r2SCAN run on BaAlSi (P-6m2), on the lattice of BaAlGe finished: bulk resistivity at room temperature = 79.6 μΩ cm